Within DFT (r2SCAN), hydrogen at the symmetric [001] tilt boundary Σ13 (510) of bcc molybdenum (interstitial occupancy, solute areal density of 1.32×10¹⁴ cm⁻²) is found to have a nearest-neighbour H–Mo spacing (minimum) of 1.95 angstrom, a net atomic charge of the H solute from Bader analysis of -0.46 e and an extra boundary-normal displacement of the grains compared with the clean boundary (positive = expansion) of 0.02 angstrom.
Within DFT (r2SCAN), H at the asymmetric 60° grain boundary (-9 3 4)/(-5 -1 20) in C11b MoSi2 (minimum-energy arrangement found, solute density 3.32 atoms nm⁻²) (remark: the solute changed the boundary's structure) is found to have a nearest-neighbour H–Mo spacing (minimum) of 1.77 angstrom, a ⟨q_Bader⟩ of solute H of -0.41 e and an avg. Voronoi volume (H solutes) of 11.0 Å³.
H bound to the Mo vacancy in Mo3Al (space group Pm-3n, #223) (3 Mo and 1 Al around the hydrogen atom) was studied in DFT (r2SCAN), where its nearest H–Mo separation equals 1.89 angstrom, its nearest H–Al separation equals 2.41 angstrom and its d(H–V_Mo) with the vacancy at the nearest ideal Mo site equals 1.43 angstrom.